First-principles data

According to HSE06, monoclinic Cl2H8N4Zn (space group #12) has a computed E_gap of 6.38 eV.
At the HSE06+MBD-FI (on r²SCAN+rVV10's structures) level, hexagonal NaPSn (space group #186) (scheme: MBD-FI, parts: layers) (remark: unreliable with an alkali metal) shows a HSE06+MBD-FI exfoliation energy of 77.3 meV/Å^2.
At the r2SCAN level, monoclinic Al3NbO12P2 (space group #13) shows a crystallographic density Dx of 2.85 g/cm3, an energy above the lowest-energy combination of other phases of 50 meV atom⁻¹ and a cohesion energy of 6.11 eV per atom.
At the r2SCAN level, monoclinic Gd2O15W4 (space group #14) shows a volume per atom of 16.3 Å³ per atom.